Calculated properties

We ran PBE on IrNiGeSi (space group No. 6) (biaxial ε_∥ = -2.25%, (001) plane) and found that its average DOS within approximately ±0.2 eV of the Fermi level is 0.362 states/eV per atom, its E_strain is 12.59 meV atom⁻¹ and its mean biaxial stress (tension positive) is -6.492 GPa. When Ni6MoSi6 (space group No. 191) (biaxial ε_∥ = +1.2%, (0001) plane) is calculated with PBE (remark: doubtful), the average DOS within approximately ±0.4 eV of the Fermi level is 0.431 states/eV per atom.